{"formula": "intermetallic MnPd4Cu3", "sg": "Im-3m, No. 229", "xc": "r²SCAN", "Cu d-band centre (occupied states only) [eV]": -2.09}